Simulation summary

Formula & Space group & Theory & Remark & Result \\
\hline
gamma-Ca2SiO4 & Pnma & Boltzmann equation in r2SCAN & - & wave-like tunneling fraction of the lattice thermal conductivity at 300 K from the Boltzmann transport equation with r2SCAN 5.72 %; r2SCAN Boltzmann-transport lattice thermal conductivity anisotropy (highest/lowest direction) at 300 K 1.69; lowest principal lattice thermal conductivity at 300 K from the phonon Boltzmann equation with r2SCAN force constants 5.28 W/(m K); r2SCAN BTE mode-averaged phonon linewidth normalized by frequency at 300 K 1.45 %; average κL (r2SCAN, 300 K) 7.44 W/(m K) \\
Pm2TlI2 & R-3m & rev-vdW-DF2 & - & mean atomic volume 35 Å3/atom \\
Bi4Zn2Sr3 & C2/m & r2SCAN+rVV10 & - & mean atomic volume 31 Å3/atom \\
GaNd3O6 & Cmc21 & r2SCANh & 4f levels left out & calculated Eg 5.2 eV \\